Simulation summary

reaction Al(CH3CH(CH2)CH3)(dmap)* → Al(dmap)* + CH3CH(CH2)CH3* on Al-terminated NiAl(100), dmap: 1-dimethylamino-2-propoxide | rev-vdW-DF2 (remark: the saddle has no imaginary mode on a rigid slab) | length of the breaking Al-C bond in the transition state 2.14 Å | net charge on the adsorbate at the saddle point (Bader partitioning) -0.77 e | ZPE correction to the forward barrier -0.04 eV
reaction Al(C2H5)(MeCp)* → Al(MeCp)* + C2H5* on Al-terminated D023-ZrAl3(110) | rev-vdW-DF2 | length of the breaking Al-C bond in the transition state 2.28 Å | TS imaginary mode frequency with a frozen slab (absolute value) 76 cm-1 | net charge on the adsorbate at the saddle point (Bader partitioning) -0.76 e | ZPE correction to the forward barrier -0.02 eV